Computed values

We ran PBEsol ΔSCF on r2SCAN+rVV10 geometries on a surface Pd atom (bonded to H and 9 Pd, and to Si of the adsorbate; 0.1 Å above the adsorbate-free surface's top heavy atom; one of 6 alike) beside reacted trisilylamine (split into H6NSi3 (on Pd) and 3 × H (on Pd)) on adsorbate-free Pd (111) facet (θ = 0.95 nm⁻²) (remark: its lab check passed, but had no case like this; other products may be lower) and found that its Pd 3d5/2 BE (vs. E_F, one-point calibration to experiment) is 335.85 eV and its binding energy offset of the palladium 3d5/2 photoemission peak from the substrate's own peak is 0.77 eV.